ordered Mg₀.₅Zn₀.₅SiP₂ [I4̄, No. 82]; PET-OMAD-S (machine-learned potential); mean atomic volume: 19.7 Å^3/atom
CuBiOTe [P4/nmm]; v2-sregTM; theoretical VBM–CBM gap: 0.00 eV [lab value: optical gap = 0.4 eV (optical absorption)]
NiYAs [P6̄m2, No. 187]; DFT-r2SCAN; mean density of states in a window of roughly ±0.2 eV centred on EF: 0.469 states/eV per atom; average electron speed at the Fermi level: 4.452 10⁵ m/s; Drude plasma energy ħω_p averaged over directions: 3.927 eV; ωp (basal plane): 4.020 eV; free-carrier plasma energy in the c direction: 3.734 eV; orientationally averaged ρλ figure of merit: 16.46 10⁻¹⁶ Ω m²
CaAuCsTe₂ [Cmme, No. 67]; DFT-PBEsol; formation energy per atom: -0.96 eV/atom
MgN6 [Fddd]; DFT-r2SCAN; theoretical density: 1.496 g/cc; mean nearest-neighbour distance: 1.287 Å; lattice constant a: 6.655 Å; lattice parameter b: 9.234 Å; average distance from Mg to its 8 nearest neighbors: 2.532 Å
ordered CuGaS₀.₅Te₁.₅ [C2, No. 5], sheared by +5.4% between the [100] and [010] axes; DFT-PBEsol (remark: without LO-TO splitting); highest optical phonon frequency at Γ: 314 cm⁻¹
GaNiAu₂ [P4/mmm, No. 123]; DFT-HSE06; mean atomic volume: 15.0 Å^3/atom
ZrMgN₂ [I4₁/amd, No. 141], under biaxial strain of -3% in the (001) plane; MS-PBEl; mean atomic volume: 11.2 Å^3/atom